Relaxed structures from a DFT study of interstitial Ru at the perfect screw dislocation in Si (Fd-3m)

They can include metastable forms and reference structures, such as a clean host or a free molecule. Learned potentials proposed many of the starting structures, and made any amorphous part.

The defect in the dipole's cell (RuSi576, charge -1, net moment 1 μB), relaxed in r2SCAN:
577
Lattice="20.3435 -18.8596 1.9249 19.8426 18.8596 -1.9245 0 0 15.3992" pbc="T T T"
Si 28.89 9.793 -0.974
Si 13.277 8.982 -0.69
Si 26.658 9.045 -0.741
Si 13.275 6.624 -0.622
Si 24.412 13.004 -0.579
Si 17.759 5.879 -0.453
Si 24.437 5.917 -0.519
Si 19.97 9.041 -0.488
Si 15.5 9.782 -0.55
Si 22.193 9.843 -0.531
Si 15.497 12.14 -0.522
Si 22.187 12.201 -0.485
Si 24.436 3.563 -0.362
Si 19.978 6.684 -0.441
Si 17.718 12.939 -0.446
Si 22.227 2.762 -0.272
Si 17.787 3.524 -0.309
Si 17.699 15.294 -0.32
Si 19.912 16.106 -0.297
Si 19.852 18.458 -0.059
Si 15.729 0.366 -0.023
Si 22.296 0.409 -0.041
Si 39.059 0.388 -0.005
Si 13.566 -0.455 0.05
Si 26.669 -0.407 0.113
Si 5.601 0.442 0.075
Si 34.494 3.478 0.337
Si 24.627 -3.525 0.412
Si 13.499 -2.815 0.359
Si 32.254 2.681 0.417
Si 5.492 2.789 0.351
Si 11.315 -3.71 0.638
Si 26.84 -2.727 0.568
Si 7.722 3.516 0.605
Si 11.302 -6.031 0.709
Si 28.772 0.346 0.717
Si 7.713 5.892 0.702
Si 29.14 -6.638 0.842
Si 30.011 6.607 0.79
Si 29.143 -9.008 0.92
Si 30.015 8.978 0.892
Si 9.053 -6.705 1.033
Si 9.923 9.033 0.971
Si 9.925 6.666 1.05
Si 31.344 -5.831 1.166
Si 31.325 -3.436 1.23
Si 27.756 5.976 1.167
Si 12.154 9.792 1.185
Si 25.546 9.837 1.231
Si 27.668 3.658 1.307
Si 25.544 12.203 1.294
Si 6.765 -2.668 1.372
Si 12.204 2.681 1.353
Si 14.405 5.854 1.35
Si 16.629 6.65 1.446
Si 23.32 6.704 1.414
Si 16.622 9.006 1.391
Si 23.315 9.061 1.377
Si 18.844 9.808 1.436
Si 14.375 12.924 1.39
Si 4.546 -3.491 1.494
Si 33.575 -2.78 1.523
Si 14.422 3.494 1.499
Si 21.099 5.903 1.492
Si 18.836 12.164 1.473
Si 21.056 12.967 1.463
Si 10.286 -0.553 1.601
Si 25.502 2.774 1.594
Si 21.114 3.547 1.637
Si 21.03 15.321 1.598
Si 18.905 2.736 1.653
Si 33.497 -0.439 1.817
Si 2.201 0.417 1.896
Si 12.402 0.355 1.884
Si 18.978 0.384 1.913
Si 25.48 0.416 1.915
Si 35.715 0.366 1.904
Si 16.773 -0.433 1.96
Si 23.316 -0.389 1.957
Si 6.681 -0.34 2.021
Si 19.165 -16.119 2.162
Si 21.375 -15.305 2.191
Si 21.268 -3.544 2.22
Si 16.822 -2.788 2.189
Si 35.64 2.711 2.215
Si 21.35 -12.95 2.323
Si 19.08 -6.704 2.338
Si 14.612 -3.598 2.288
Si 23.478 -2.732 2.273
Si 4.368 3.577 2.278
Si 14.653 -13.029 2.434
Si 16.876 -12.222 2.353
Si 23.568 -12.145 2.404
Si 16.869 -9.866 2.411
Si 23.565 -9.788 2.44
Si 19.09 -9.06 2.374
Si 14.621 -5.956 2.413
Si 21.297 -5.898 2.353
Si 25.785 -6.624 2.524
Si 10.153 -2.779 2.506
Si 31.119 3.466 2.496
Si 12.402 -9.119 2.601
Si 25.784 -8.979 2.582
Si 12.409 -6.765 2.617
Si 28.028 -3.486 2.608
Si 28.021 -5.852 2.716
Si 8.818 2.871 2.651
Si 31.133 5.827 2.666
Si 8.713 0.564 2.927
Si 28.892 9.803 2.877
Si 7.934 -5.878 3.025
Si 11.058 5.859 3.044
Si 32.495 -6.71 3.091
Si 7.946 -3.507 3.147
Si 28.73 0.544 3.095
Si 28.877 2.869 3.135
Si 26.657 9.064 3.138
Si 30.247 -2.755 3.221
Si 11.063 3.49 3.184
Si 13.28 6.652 3.232
Si 26.653 6.709 3.151
Si 13.27 9.018 3.164
Si 24.428 5.928 3.342
Si 15.501 9.786 3.3
Si 22.191 9.836 3.317
Si 15.494 12.141 3.325
Si 24.409 12.992 3.259
Si 34.705 -3.581 3.437
Si 17.753 5.872 3.396
Si 19.974 6.678 3.407
Si 19.967 9.035 3.36
Si 22.185 12.194 3.362
Si 17.715 12.943 3.404
Si 36.922 -2.779 3.543
Si 3.398 -2.721 3.476
Si 15.559 2.702 3.484
Si 17.776 3.515 3.541
Si 24.414 3.575 3.506
Si 17.694 15.299 3.53
Si 22.212 2.765 3.595
Si 19.908 16.108 3.556
Si 3.248 -0.379 3.81
Si 26.687 -0.357 3.838
Si 36.89 -0.426 3.772
Si 15.601 0.358 3.836
Si 32.502 0.363 3.848
Si 39.094 0.387 3.824
Si 19.848 18.459 3.816
Si 13.377 -0.461 3.932
Si 20.074 -0.406 3.874
Si 5.412 0.436 3.891
Si 22.255 0.414 3.856
Si 22.503 -16.092 4.088
Si 18.021 -15.344 4.11
Si 17.94 -3.574 4.131
Si 20.149 -2.758 4.114
Si 13.485 -2.808 4.207
Si 30.407 -0.571 4.217
Si 5.482 2.796 4.201
Si 34.518 3.486 4.21
Si 18.004 -12.989 4.257
Si 24.691 -12.929 4.331
Si 20.225 -12.181 4.256
Si 20.215 -9.825 4.302
Si 22.437 -9.02 4.349
Si 15.746 -6.735 4.327
Si 22.428 -6.662 4.304
Si 17.962 -5.929 4.256
Si 24.621 -3.496 4.263
Si 32.29 2.688 4.329
Si 13.525 -12.259 4.408
Si 15.747 -9.093 4.353
Si 24.649 -5.855 4.405
Si 26.838 -2.684 4.399
Si 26.912 -12.145 4.506
Si 13.529 -9.905 4.484
Si 26.911 -9.79 4.522
Si 11.262 -5.915 4.543
Si 11.255 -3.537 4.452
Si 7.663 3.689 4.491
Si 7.672 6.009 4.569
Si 29.144 -6.678 4.702
Si 30.011 6.644 4.664
Si 30.015 9.006 4.749
Si 29.139 -9.036 4.771
Si 9.928 9.034 4.827
Si 9.049 -6.689 4.887
Si 9.923 6.675 4.898
Si 31.398 -6.012 5.019
Si 27.786 5.905 5.039
Si 31.407 -3.695 5.09
Si 12.156 9.79 5.073
Si 25.53 9.865 5.087
Si 6.774 -2.701 5.192
Si 12.214 2.653 5.232
Si 27.782 3.544 5.156
Si 14.404 5.844 5.198
Si 16.622 9.005 5.242
Si 23.309 9.066 5.231
Si 25.53 12.219 5.15
Si 14.383 12.914 5.248
Si 4.553 -3.509 5.332
Si 21.092 5.908 5.346
Si 16.629 6.646 5.298
Si 23.311 6.709 5.272
Si 18.846 9.808 5.285
Si 18.84 12.166 5.321
Si 21.062 12.971 5.311
Si 33.596 -2.806 5.371
Si 8.693 0.533 5.449
Si 25.559 2.789 5.422
Si 14.43 3.478 5.354
Si 21.04 15.328 5.444
Si 18.897 2.739 5.506
Si 21.106 3.554 5.497
Si 6.575 -0.375 5.726
Si 33.67 -0.448 5.678
Si 25.597 0.443 5.732
Si 16.768 -0.433 5.769
Si 23.397 -0.374 5.796
Si 2.209 0.415 5.795
Si 18.955 0.386 5.75
Si 35.839 0.361 5.751
Si 12.301 0.325 5.879
Si 19.17 -16.122 5.994
Si 21.382 -15.312 6.03
Si 16.817 -2.785 6.032
Si 14.608 -3.597 6.135
Si 21.275 -3.533 6.074
Si 23.487 -2.718 6.131
Si 35.693 2.704 6.058
Si 4.367 3.577 6.13
Si 21.356 -12.956 6.168
Si 16.88 -12.214 6.207
Si 19.094 -9.052 6.227
Si 19.084 -6.696 6.191
Si 21.303 -5.889 6.205
Si 14.659 -13.019 6.297
Si 23.574 -12.152 6.252
Si 16.873 -9.858 6.264
Si 23.564 -9.796 6.288
Si 14.625 -5.953 6.256
Si 12.403 -9.098 6.429
Si 25.79 -9.012 6.424
Si 12.404 -6.74 6.423
Si 25.782 -6.651 6.366
Si 28.003 -3.503 6.43
Si 8.824 2.757 6.36
Si 31.131 3.474 6.38
Si 10.163 -2.887 6.498
Si 31.137 5.842 6.525
Si 28.008 -5.867 6.558
Si 30.395 -0.594 6.669
Si 28.889 9.809 6.732
Si 10.267 -0.581 6.778
Si 7.918 -5.873 6.882
Si 30.256 -2.894 6.943
Si 11.041 5.853 6.89
Si 32.498 -6.714 7.011
Si 7.917 -3.506 7.025
Si 11.029 3.483 7.008
Si 26.649 6.729 6.973
Si 13.279 8.98 7.018
Si 26.654 9.075 6.972
Si 28.918 2.781 7.06
Si 13.276 6.622 7.081
Si 24.413 13.003 7.124
Si 24.435 5.931 7.188
Si 19.97 9.041 7.214
Si 15.501 9.78 7.152
Si 22.193 9.844 7.172
Si 15.499 12.138 7.182
Si 22.187 12.202 7.216
Si 34.711 -3.595 7.291
Si 3.417 -2.723 7.319
Si 15.576 2.712 7.345
Si 24.458 3.578 7.348
Si 17.76 5.88 7.25
Si 19.98 6.685 7.265
Si 17.72 12.937 7.256
Si 36.923 -2.784 7.402
Si 22.241 2.772 7.436
Si 17.786 3.526 7.4
Si 17.701 15.292 7.381
Si 19.913 16.106 7.403
Si 32.424 0.316 7.561
Si 19.854 18.458 7.646
Si 3.377 -0.378 7.673
Si 20.062 -0.4 7.711
Si 26.63 -0.37 7.723
Si 36.896 -0.434 7.658
Si 15.73 0.368 7.683
Si 22.262 0.419 7.678
Si 39.081 0.387 7.69
Si 13.568 -0.452 7.754
Si 5.601 0.441 7.775
Si 28.755 0.55 7.847
Si 22.502 -16.09 7.942
Si 18.057 -15.337 7.953
Si 17.936 -3.564 7.979
Si 20.146 -2.751 7.963
Si 34.564 3.475 8.035
Si 18.019 -12.983 8.103
Si 20.235 -12.177 8.101
Si 20.223 -9.821 8.149
Si 17.96 -5.92 8.106
Si 24.635 -3.5 8.109
Si 13.5 -2.812 8.059
Si 32.353 2.654 8.133
Si 5.49 2.787 8.051
Si 24.694 -12.926 8.189
Si 15.749 -9.084 8.205
Si 22.443 -9.016 8.197
Si 15.742 -6.727 8.179
Si 22.434 -6.66 8.152
Si 24.655 -5.858 8.249
Si 13.527 -12.235 8.263
Si 13.522 -9.871 8.333
Si 11.317 -3.705 8.339
Si 26.854 -2.689 8.254
Si 7.72 3.514 8.305
Si 26.907 -12.123 8.404
Si 26.909 -9.771 8.4
Si 11.304 -6.025 8.409
Si 7.712 5.89 8.403
Si 29.143 -6.661 8.55
Si 30.023 6.663 8.521
Si 29.144 -9.025 8.624
Si 30.023 9.021 8.605
Si 9.053 -6.692 8.734
Si 9.924 9.028 8.677
Si 9.925 6.662 8.753
Si 31.356 -5.885 8.894
Si 27.774 5.994 8.875
Si 12.156 9.781 8.9
Si 25.547 9.841 8.948
Si 31.341 -3.509 8.993
Si 27.789 3.676 8.99
Si 25.544 12.207 9.002
Si 6.764 -2.669 9.072
Si 12.202 2.681 9.055
Si 14.405 5.853 9.053
Si 16.628 6.651 9.148
Si 23.324 6.707 9.125
Si 16.622 9.008 9.095
Si 23.316 9.064 9.081
Si 18.844 9.81 9.138
Si 14.377 12.923 9.096
Si 4.546 -3.492 9.196
Si 33.59 -2.814 9.216
Si 14.42 3.493 9.202
Si 21.104 5.904 9.199
Si 18.835 12.165 9.176
Si 21.055 12.969 9.165
Si 10.285 -0.552 9.301
Si 25.591 2.804 9.28
Si 21.132 3.548 9.348
Si 21.028 15.323 9.3
Si 18.918 2.739 9.358
Si 33.527 -0.478 9.482
Si 23.345 -0.37 9.646
Si 2.202 0.417 9.599
Si 12.401 0.355 9.586
Si 18.983 0.389 9.632
Si 25.516 0.448 9.588
Si 35.738 0.355 9.582
Si 16.777 -0.428 9.669
Si 6.679 -0.341 9.722
Si 19.186 -16.119 9.844
Si 21.39 -15.302 9.88
Si 21.277 -3.533 9.919
Si 16.827 -2.782 9.892
Si 35.716 2.702 9.897
Si 21.355 -12.946 10.02
Si 19.088 -6.696 10.038
Si 14.616 -3.59 9.99
Si 23.487 -2.713 9.971
Si 4.367 3.579 9.977
Si 14.671 -13.024 10.134
Si 16.891 -12.217 10.053
Si 23.571 -12.141 10.102
Si 16.879 -9.859 10.112
Si 23.568 -9.782 10.139
Si 19.099 -9.053 10.075
Si 14.629 -5.945 10.115
Si 21.306 -5.887 10.053
Si 25.79 -6.615 10.221
Si 10.153 -2.778 10.207
Si 31.251 3.482 10.152
Si 12.415 -9.095 10.308
Si 25.787 -8.972 10.28
Si 12.415 -6.747 10.321
Si 28.033 -3.472 10.297
Si 28.807 0.571 10.317
Si 28.027 -5.843 10.41
Si 8.814 2.871 10.353
Si 31.18 5.84 10.356
Si 8.711 0.563 10.628
Si 28.893 9.815 10.589
Si 7.934 -5.874 10.729
Si 11.057 5.858 10.747
Si 32.499 -6.723 10.823
Si 7.946 -3.504 10.849
Si 29.049 2.847 10.77
Si 26.667 9.05 10.848
Si 30.23 -2.715 10.933
Si 11.059 3.489 10.886
Si 13.279 6.647 10.936
Si 26.678 6.687 10.873
Si 13.272 9.012 10.873
Si 24.447 5.926 11.046
Si 15.5 9.789 11.003
Si 22.189 9.838 11.019
Si 15.493 12.146 11.033
Si 24.408 12.995 10.964
Si 34.71 -3.582 11.146
Si 17.753 5.873 11.097
Si 19.973 6.679 11.109
Si 19.967 9.035 11.061
Si 22.185 12.195 11.063
Si 17.714 12.946 11.108
Si 36.924 -2.781 11.245
Si 3.396 -2.72 11.178
Si 15.561 2.702 11.183
Si 17.777 3.516 11.24
Si 24.479 3.575 11.209
Si 17.691 15.302 11.236
Si 22.262 2.768 11.294
Si 19.905 16.11 11.258
Si 26.834 -0.298 11.435
Si 3.245 -0.378 11.514
Si 36.877 -0.428 11.478
Si 32.537 0.344 11.493
Si 15.599 0.358 11.54
Si 39.085 0.386 11.527
Si 19.837 18.461 11.521
Si 13.376 -0.46 11.635
Si 20.116 -0.397 11.581
Si 5.41 0.437 11.593
Si 22.314 0.418 11.571
Si 30.361 -0.422 11.678
Si 22.502 -16.091 11.788
Si 18.073 -15.341 11.798
Si 17.951 -3.565 11.831
Si 20.162 -2.75 11.816
Si 13.486 -2.806 11.909
Si 5.477 2.798 11.904
Si 34.609 3.488 11.868
Si 18.018 -12.986 11.956
Si 24.691 -12.926 12.03
Si 20.235 -12.174 11.955
Si 20.225 -9.816 12.002
Si 22.447 -9.007 12.049
Si 15.755 -6.725 12.027
Si 22.442 -6.647 12.002
Si 17.972 -5.92 11.956
Si 24.643 -3.465 11.955
Si 32.42 2.666 11.964
Si 13.557 -12.24 12.108
Si 15.761 -9.081 12.053
Si 24.664 -5.83 12.102
Si 26.862 -2.631 12.079
Si 26.912 -12.14 12.206
Si 13.546 -9.889 12.184
Si 26.912 -9.783 12.222
Si 11.264 -5.91 12.247
Si 11.256 -3.533 12.154
Si 7.66 3.691 12.192
Si 7.671 6.011 12.268
Si 29.142 -6.663 12.401
Si 30.039 6.628 12.357
Si 30.023 8.992 12.445
Si 29.139 -9.024 12.47
Si 9.926 9.041 12.526
Si 9.049 -6.68 12.593
Si 9.921 6.681 12.597
Si 31.383 -5.966 12.724
Si 27.843 5.819 12.733
Si 31.393 -3.636 12.797
Si 12.152 9.804 12.77
Si 25.532 9.859 12.787
Si 6.773 -2.699 12.894
Si 12.212 2.652 12.931
Si 27.87 3.437 12.866
Si 14.404 5.84 12.899
Si 16.622 9.006 12.942
Si 23.311 9.062 12.929
Si 25.531 12.215 12.851
Si 4.551 -3.506 13.034
Ru 29.512 1.712 13.037
Si 21.095 5.905 13.043
Si 16.628 6.646 12.997
Si 23.314 6.705 12.969
Si 18.846 9.809 12.984
Si 18.84 12.167 13.021
Si 14.375 12.929 12.952
Si 21.061 12.973 13.011
Si 33.593 -2.792 13.073
Si 8.692 0.534 13.15
Si 14.43 3.476 13.053
Si 21.039 15.33 13.145
Si 18.905 2.737 13.197
Si 25.618 2.788 13.151
Si 21.116 3.55 13.183
Si 6.574 -0.373 13.426
Si 33.622 -0.438 13.392
Si 18.969 0.385 13.446
Si 25.765 0.446 13.426
Si 16.777 -0.434 13.466
Si 23.514 -0.364 13.498
Si 2.201 0.417 13.498
Si 35.802 0.362 13.452
Si 12.297 0.324 13.579
Si 19.175 -16.122 13.705
Si 21.385 -15.311 13.735
Si 16.82 -2.786 13.731
Si 14.611 -3.598 13.834
Si 21.291 -3.524 13.773
Si 23.508 -2.71 13.832
Si 35.682 2.707 13.772
Si 4.363 3.579 13.834
Si 21.359 -12.953 13.87
Si 16.891 -12.21 13.907
Si 19.1 -9.047 13.928
Si 19.092 -6.691 13.891
Si 21.312 -5.882 13.905
Si 31.093 3.287 13.895
Si 14.677 -13.025 13.994
Si 23.578 -12.146 13.952
Si 16.881 -9.855 13.964
Si 23.571 -9.787 13.988
Si 14.627 -5.954 13.956
Si 12.406 -9.103 14.129
Si 25.798 -8.995 14.122
Si 12.406 -6.744 14.123
Si 25.795 -6.627 14.064
Si 28.022 -3.441 14.116
Si 8.824 2.758 14.058
Si 28.019 -5.818 14.25
Si 10.162 -2.887 14.199
Si 31.1 5.696 14.191
Si 10.264 -0.581 14.479
Si 30.297 -0.283 14.466
Si 7.917 -5.872 14.586
Si 30.249 -2.673 14.576
Si 11.04 5.855 14.587
Si 26.661 6.689 14.645
Si 32.489 -6.695 14.704
Si 7.916 -3.505 14.727
Si 11.029 3.485 14.707
Si 34.702 -3.576 14.999
Si 3.415 -2.72 15.019
Si 15.577 2.709 15.04
Si 36.915 -2.776 15.106
Si 28.761 2.422 15.072
Si 32.408 0.36 15.305
Si 3.377 -0.376 15.371
Si 20.084 -0.405 15.399
Si 36.866 -0.426 15.364
Si 22.496 -16.088 15.651
Si 18.048 -15.342 15.665
Si 17.935 -3.571 15.677
Si 20.148 -2.757 15.659
Si 18.015 -12.988 15.807
Si 20.231 -12.181 15.802
Si 20.22 -9.827 15.85
Si 17.954 -5.93 15.805
Si 24.694 -12.923 15.89
Si 15.733 -9.106 15.903
Si 22.439 -9.024 15.897
Si 15.734 -6.743 15.877
Si 22.428 -6.671 15.852
Si 13.487 -12.296 15.953
Si 13.504 -9.917 16.027
Si 24.647 -5.874 15.951
Si 26.907 -12.117 16.103
Si 26.911 -9.764 16.098
